Calculations on Pt3Pb [Pm-3m, no. 221] (at the lattice parameters of Pt3Al) with r2SCAN meta-GGA yield a lowest optical phonon at the zone centre (negative if imaginary) of 126.8 cm⁻¹.
With GGA-PBEsol, we obtain for HfPd3Au2 [Cmmm, no. 65] a lowest optical phonon at the zone centre (negative if imaginary) of 88.07 cm⁻¹.